With r2SCAN, we obtain for MgCu<sub>2</sub>SiTeSe<sub>3</sub> (Cm) a square of the largest thickness-shear coupling factor k of 0.6 %, a largest effective e<sub>31</sub> of a substrate-clamped film of 0.21 C/m² and a maximum energy harvesting figure of merit of 0.5 GPa.

With r2SCAN, we obtain for InGeNbO<sub>6</sub> (P4<sub>2</sub>nm) a square of the largest thickness-shear coupling factor k of 1.8 %, a largest effective e<sub>31</sub> of a substrate-clamped film of 0.63 C/m² and a maximum energy harvesting figure of merit of 1.9 GPa.

With r2SCAN, we obtain for Ca<sub>3</sub>B<sub>4</sub>H<sub>12</sub>O<sub>3</sub> (Cmc2<sub>1</sub>) a square of the largest thickness-shear coupling factor k of 1.5 %, a largest effective e<sub>31</sub> of a substrate-clamped film of 0.20 C/m² and a maximum energy harvesting figure of merit of 0.55 GPa.

With r2SCAN, we obtain for Al<sub>3</sub>Li<sub>4</sub>Ge<sub>3</sub>O<sub>12</sub>I sodalite a square of the largest thickness-shear coupling factor k of 1.4 %, a largest effective e<sub>31</sub> of a substrate-clamped film of 0.17 C/m² and a maximum energy harvesting figure of merit of 0.58 GPa.

Calculations on ZnGa2TeS3 (P1) with r2SCAN yield a square of the largest thickness-shear coupling factor k of 0.5 %, a largest effective e<sub>31</sub> of a substrate-clamped film of 0.11 C/m² and a maximum energy harvesting figure of merit of 0.14 GPa.

With r2SCAN+U and HSE06, we obtain for MoSc<sub>2</sub>MgO<sub>6</sub> (P1) a square of the largest thickness-shear coupling factor k of 1.1 %, a largest effective e<sub>31</sub> of a substrate-clamped film of 0.48 C/m² and a maximum energy harvesting figure of merit of 1.8 GPa.

Calculations on MgSb<sub>2</sub>F<sub>12</sub> (C2) with r2SCAN+rVV10 and r2SCAN yield a square of the largest thickness-shear coupling factor k of 0.5 %, a largest effective e<sub>31</sub> of a substrate-clamped film of 0.10 C/m² and a maximum energy harvesting figure of merit of 0.26 GPa.

Calculations on orthorhombic AlFeO<sub>3</sub> with r2SCAN+U and HSE06 yield a square of the largest thickness-shear coupling factor k of 0.8 %, a largest effective e<sub>31</sub> of a substrate-clamped film of 0.43 C/m² and a maximum energy harvesting figure of merit of 1.5 GPa.

With r2SCAN+rVV10 and r2SCAN, we obtain for SnAg<sub>2</sub>BaSe<sub>2</sub>S<sub>2</sub> (C2) a square of the largest thickness-shear coupling factor k of 2.2 %, a largest effective e<sub>31</sub> of a substrate-clamped film of 0.25 C/m² and a maximum energy harvesting figure of merit of 0.61 GPa.

With r2SCAN+U and HSE06, we obtain for SrLaFeO4 (I4mm) a square of the largest thickness-shear coupling factor k of 4.6 %, a largest effective e<sub>31</sub> of a substrate-clamped film of 1.30 C/m² and a maximum energy harvesting figure of merit of 7.3 GPa.

Calculations on Li<sub>2</sub>B<sub>3</sub>O<sub>4</sub>F<sub>3</sub> (P2<sub>1</sub>2<sub>1</sub>2<sub>1</sub>) with r2SCAN yield a square of the largest thickness-shear coupling factor k of 2.1 %, a largest effective e<sub>31</sub> of a substrate-clamped film of 0.12 C/m² and a maximum energy harvesting figure of merit of 0.35 GPa.

Calculations on NiO<sub>2</sub> (P6<sub>3</sub>mc) with r2SCAN+U+rVV10 and r2SCAN+U yield a square of the largest thickness-shear coupling factor k of 0.5 %, a largest effective e<sub>31</sub> of a substrate-clamped film of 0.11 C/m² and a maximum energy harvesting figure of merit of 0.15 GPa.

Calculations on rhombohedral Mg2MnWO6 (R3) with r2SCAN+U and HSE06 yield a square of the largest thickness-shear coupling factor k of 11.4 %, a largest effective e<sub>31</sub> of a substrate-clamped film of 1.18 C/m² and a maximum energy harvesting figure of merit of 9.5 GPa.

With r2SCAN+rVV10 and r2SCAN, we obtain for I-WCu<sub>2</sub>S<sub>4</sub> (I-42m) a square of the largest thickness-shear coupling factor k of 0.2 %, a largest effective e<sub>31</sub> of a substrate-clamped film of 0.05 C/m² and a maximum energy harvesting figure of merit of 0 GPa.

Calculations on AgInAl4Se8 (C2) with r2SCAN+rVV10 and r2SCAN yield a square of the largest thickness-shear coupling factor k of 1.4 %, a largest effective e<sub>31</sub> of a substrate-clamped film of 0.22 C/m² and a maximum energy harvesting figure of merit of 0.61 GPa.

Calculations on Cu3Ga3SiSe8 (P-4) with r2SCAN yield a square of the largest thickness-shear coupling factor k of 0.0 %, a largest effective e<sub>31</sub> of a substrate-clamped film of 0.05 C/m² and a maximum energy harvesting figure of merit of 0.02 GPa.

With r2SCAN, we obtain for beta-Li<sub>3</sub>PO<sub>4</sub> a square of the largest thickness-shear coupling factor k of 6.7 %, a largest effective e<sub>31</sub> of a substrate-clamped film of 0.52 C/m² and a maximum energy harvesting figure of merit of 5.1 GPa.

Calculations on LiCs<sub>2</sub>PO<sub>4</sub> (Cmc2<sub>1</sub>) with r2SCAN yield a square of the largest thickness-shear coupling factor k of 0.4 %, a largest effective e<sub>31</sub> of a substrate-clamped film of 0.08 C/m² and a maximum energy harvesting figure of merit of 0.08 GPa.

Calculations on Ba3Zn5In2O11 (F-43m) with r2SCAN yield a square of the largest thickness-shear coupling factor k of 2.0 %, a largest effective e<sub>31</sub> of a substrate-clamped film of 0.41 C/m² and a maximum energy harvesting figure of merit of 1.3 GPa.

Calculations on Sb<sub>2</sub>Se<sub>2</sub>S (R3m) with r2SCAN+rVV10 and r2SCAN yield a square of the largest thickness-shear coupling factor k of 3.1 %, a largest effective e<sub>31</sub> of a substrate-clamped film of 2.50 C/m² and a maximum energy harvesting figure of merit of 2.9 GPa.

Calculations on Ba<sub>3</sub>Sb<sub>2</sub>P (P-62m) with r2SCAN+rVV10 and r2SCAN yield a square of the largest thickness-shear coupling factor k of 0.1 %, a largest effective e<sub>31</sub> of a substrate-clamped film of 0.04 C/m² and a maximum energy harvesting figure of merit of 0.02 GPa.

With r2SCAN, we obtain for chalcopyrite CuBSe<sub>2</sub> a square of the largest thickness-shear coupling factor k of 0.3 %, a largest effective e<sub>31</sub> of a substrate-clamped film of 0.24 C/m² and a maximum energy harvesting figure of merit of 0.7 GPa.

With r2SCAN, we obtain for GaLaBaO<sub>4</sub> (P2<sub>1</sub>2<sub>1</sub>2<sub>1</sub>) a square of the largest thickness-shear coupling factor k of 0.0 %, a largest effective e<sub>31</sub> of a substrate-clamped film of 0.09 C/m² and a maximum energy harvesting figure of merit of 0 GPa.

Calculations on MnMgS<sub>2</sub> (R3m) with r2SCAN and HSE06 yield a square of the largest thickness-shear coupling factor k of 3.2 %, a largest effective e<sub>31</sub> of a substrate-clamped film of 0.26 C/m² and a maximum energy harvesting figure of merit of 1.1 GPa.